MnO<sub>3</sub>Sr<sub>2</sub> (Immm); r²SCAN+rVV10 (remark: doubtful: it includes the strain energy of another functional's geometry); E<sub>form</sub> -2.74 eV atom⁻¹
Fe<sub>2</sub>Pt (Cmmm), using the Fe<sub>2</sub>Co cell parameters; WC; net spin moment 1.75 Bohr magnetons per atom